silanol-terminated SiO₂ (α-cristobalite, (101) face) with 4.9 single ≡Si–OH sites per nm², N atom (in C4H12NOSi; bonded to 2 C and Si; accepting an H bond from O) of the adsorbed product of the step O-SiMe2(NMe2)* + N2O → O-SiMe(NMe2)(OMe)* + N2 (earlier: SiMe2(NMe2)2 binds at O-H and loses NMe2 as HNMe2), coverage 0.61 per nm²; r2SCAN ΔSCF on r2SCAN+rVV10 geometries (remark: its lab check passed, but had no case like this; the product may have lower forms); N 1s core ionization energy (relative to the vacuum level of the surface with no adsorbate, calibrated using one experimental peak) 404.66 eV
reaction Rh(C2H4)2(acac)(g) + 1/2 CH3CH2OH(g) → Rh(s) + 3/2 CH2CO(g) + 2 C2H4(g) + C2H2(g) + CO(g) + 5/2 H2(g), acac: acetylacetonate; optB88-vdW//rev-vdW-DF2 (remark: this method missed its lab check, putting depositions too far uphill); electronic reaction energy ΔE_r 6.70 eV; free energy change of the reaction at 200 °C, 1 bar of each gas 1.15 eV; free energy change of the reaction at 300 °C, 1 bar of each gas 0.18 eV; free energy change of the reaction at 400 °C, 1 bar of each gas -0.78 eV
Ir(111) surface carrying 7.9 adsorbed iodine atoms per nm², with no termination before adsorption, 0.76 nm² cell; r2SCAN+rVV10 (remark: from a provisional projection); back-bond strength as mean ICOHP before modification, Ir–Ir bonds that stay intact at surface Ir bonding to 1 added I -1.53 eV; ICOHP_avg,after of retained Ir–Ir back bonds for surface Ir coordinated by 1 added I -1.48 eV
TiN(111) with a full monolayer of O at the next-layer N lattice sites and 1/3 ML H bonded to O, reaction O-H* + HfCp2Cl2 → O-Hf(C5H5)2Cl* + HCl (HfCp2Cl2 = dichlorobis(cyclopentadienyl)hafnium), 0.93 nm² cell; r2SCAN+rVV10; newly formed Hf-O bond length in the product 2.13 Å
loss of one H atom from adsorbed CH₂OH to the Mo(321) surface, leaving CHOH* and H*; rev-vdW-DF2 (remark: this method missed its lab check); forward barrier E_a,fwd, referenced to the adsorbed reactant 0.71 eV
gaseous Si(nPr)F3; PBE0-D3(BJ); d(Si-C), centre to ligand 1.833 Å; d(Si-F), centre to ligand 1.581 Å; IAO atomic charge at the Si centre 1.94 e; QTAIM charge on the central Si 3.20 e
m-HfO₂(010) with TiN(001) top and bottom electrodes and 7.5 additional O atoms per nm², O atom (bonded to 4 Hf at 2.06 to 2.81 Å; 4.6 Å into the monoclinic HfO2(010) from the electrode's outer plane) in a stack; r2SCAN ΔSCF (remark: atoms' shifts narrowly missed their lab check; one small model of the interface; the oxide's binding energies are probably too high); O 1s core-level binding energy referenced to E_F and calibrated against one experimental peak 530.61 eV
amorphous phase of In-Ga-Zn-O with 1:3:2 cation stoichiometry, O atom (bonded to 1 In, 1 Ga and 2 Zn; to 1 Ga and 2 Zn without the defect; 3.69 Å from the defect) at an O vacancy holding one H (charge -1; as H on metal; the missing O was bonded to 2 Ga and 1 Zn; nearest metals Zn at 1.9 Å, Ga at 2.0 Å, Ga at 2.7 Å, Ga at 3.2 Å and In at 3.4 Å); HSE06 on r2SCAN geometries (remark: such values missed their lab check; a learned potential made the glass; metals trap two of the electrons, and in HSE06 such forms are almost never as stable as charge +1); oxygen-17 quadrupolar coupling C_Q 2.10 MHz
water attack on Si(CH₃)₃-OSi(CH₃)₃ with Si–O bond rupture under aqueous conditions, 3 further explicit waters, in pure water, direct path with no adduct; PBE0-D3(BJ)/SMD//B3LYP-D4 (remark: this method missed its lab check; the change with temperature is unreliable); log₁₀(k_TST/s⁻¹) per bond (pure H₂O, 80 °C) -12.5; log₁₀(k_TST/s⁻¹) per bond (pure H₂O, 160 °C) -9.7
gas-phase dissociative electron attachment e⁻ + Ta(allyl)Cl4 → TaCl4 + allyl⁻; B2GP-PLYP-D3(BJ)//ωB97X-D3(BJ) (remark: not checked against measurements); thermochemical reaction threshold ΔE(0 K) 1.61 eV
amorphous phase of In-Ga-Zn-O with 1:2:1 cation stoichiometry, Zn atom (bonded to 4 O at 1.90 to 2.08 Å), defect-free, quenched sample 1; HSE06 on r2SCAN geometries (remark: such values missed their lab check; a learned potential made the glass); ⁶⁷Zn quadrupole coupling C_Q (eQV_zz/h) -22.5 MHz
hydroxylated (1̄11) surface of monoclinic ZrO₂, with 4.5 bridging OH groups per nm², reaction O-[C6H11]* + Ru(EtCp)2 → O-Ru(EtCp)* + [C6H11]EtCp* (Ru(EtCp)2 = bis(ethylcyclopentadienyl)ruthenium) at a full inhibitor layer of 3-hexyne (bound by hexyne + H* → C6H11*; 3.0 per nm²), 1.33 nm² cell, gas at 10 Pa; transition-state theory on HSE06-D3(BJ)//r2SCAN+rVV10 (remark: not checked against measurements; from a constrained structure, not a true saddle; the final products' energy is unknown; with estimated vibrations); base-10 logarithm of the per-site net rate in s⁻¹ at 150 °C, assuming no competing reactions -95.7; base-10 logarithm of the per-site net rate in s⁻¹ at 250 °C, assuming no competing reactions -77.8; base-10 logarithm of the per-site net rate in s⁻¹ at 350 °C, assuming no competing reactions -65.6